Calculated properties

Crystal; Symmetry; Case; Functional; B_0 [GPa]; experiment
Ga2K2Sb2O7; P-3m1; -; DFT (r2SCAN); 49; -
Mn3Mo3B8; Pmm2; -; DFT (r2SCAN); 266; -
Be2ZnTe3; Cc; -; r²SCAN+rVV10; 58; -
AlNi5Fe2; P4/mmm; -; DFT (r2SCAN); 196; -
Sc5Si2Te2; Cmce; -; DFT (r2SCAN); 76; -
Cu3NiLa2; Pmm2; -; DFT (r2SCAN); 76; -
MgBe2H6; C2/c; -; r²SCAN+rVV10; 35; -
GdBaCl5; C2/c; -; r²SCAN+rVV10; 45; -
Y2MnAl3; R-3m; -; DFT-PBEsol; 81; -
Zn3Ag; P-6m2; -; DFT (r2SCAN); 98; -
chalcopyrite lithium gallium telluride; I-42d; -; DFT (r2SCAN); 30; -
Fe15O16; P-1; -; r²SCAN+U; 156; -
Rh6SrAs4; P-6m2; -; DFT (r2SCAN); 179; -
chalcopyrite CuGaTe2; I-42d; -; DFT (r2SCAN); 55; bulk modulus 44 GPa (chalcopyrite)
B1 yttrium arsenide; -; -; DFT (r2SCAN); 82; -
Ti4MnRu3; P4/mmm; no spin; DFT (r2SCAN); 221; -